Computed values

Formula	Case	Method	Remark	Shortest Ge-Se distance (Ge with 5 neighbors) [Å]	Longest Ge-Se distance (Ge with 5 neighbors) [Å]
an SnS-type monolayer of GeSe	at -2% strain along the zigzag axis with the other axis held, uniform polarization reversal at fixed lattice, at the transition state	r2SCAN+rVV10	not checked against measurements	2.47	3.35